Q: What does HSE06 give for the Ge3≡Ge• center near the Ge(001)/nitrided GeO2 interface (0.9 Å deep in Ge, measured from interface 2) (remark: one site in one model; shallow levels aren't counted)?
A: The equilibrium charge state at E_F = E_VBM of Ge is 0.00 e and the stable defect charge at the n-type limit of the Ge gap (E_F = E_CBM) is -1 e.